First-principles data

crystal & symmetry & case & method & remark & result \\
\hline
AsGaSe$_{2}$Te & R3m & - & PBE+D3(BJ) & - & V/N 23.6 Å^3/atom \\
cubic rubidium trifluorozincate & - & +1.5% biaxial strain in the (111) plane & PW91 & - & electron effective mass m* 0.42 m_e \\
BiSn$_{2}$PCl$_{2}$ & - & 2D sheet & HSE06@PBE & doubtful & E$_{vac}$ − E$_{CBM}$ 3.85 eV \\
Al$_{6}$NiCu$_{2}$Ru$_{3}$ & Cmmm & -3.6% uniaxial strain along [010], other dimensions held & PET-MAD-S 1.6 (machine-learned potential) & - & strain energy E$_{s}$ 18.72 meV per atom; uniaxial stress (tension positive) -13.56 GPa \\
Bi$_{2}$ZrHfICl & - & 2D sheet & DFT (r2SCAN) & - & N(E) within ~0.2 eV of E$_{F}$ 0.418 states/eV per atom \\
HfTi$_{2}$O$_{5}$ & Cm & -2.4% biaxial strain in the (001) plane & DFT (PBEsol) & - & maximum first-shell O–neighbour separation r$_{max}$ 2.236 Å; relative change in the (001) interplanar spacing 1.892 % \\
HfSnS$_{2}$Se$_{2}$ & - & 2D sheet, on the lattice of SnGeS2Se2 & DFT (PBEsol) & doubtful & WF 5.58 eV \\
Ni$_{4}$Pt$_{2}$FeCo & Pmmm & +1.6% biaxial strain in the (001) plane & DFT-LDA & - & unit-cell parameter a 3.638 Å; lattice constant b 3.645 Å; c lattice constant 7.017 Å; density 13.20 g cm⁻³; mean nearest-neighbor separation 2.525 Å; distance from cobalt to the closest atom in its first coordination shell 2.522 Å \\